DFT results

Crystal; Space group; System; Functional; min. optical phonon freq. at Γ (imag. as negative) [cm⁻¹]; Average ε∞; Directionally averaged long-wavelength refractive index; Extraordinary minus ordinary refractive index
hafnium germanate; I41/a; +2.4% (001) biaxial strain, out-of-plane dimension fixed; PBEsol; 129.0; 4.856; 2.204; -0.083